First-principles data

Q: What does r2SCAN meta-GGA give for Sn2RhMg8 in Immm?
A: The unscreened plasma energy of free electrons is 3.99 eV, the least unscreened plasma energy over polarisations is 3.60 eV, the lowest plasmon is 12.35 eV, the plasmonic quality −ε1/ε2 at 633 nm is 0.07, the sunlight absorbed by an opaque piece is 38 % and the daylight through a 10 nm film is 12 %.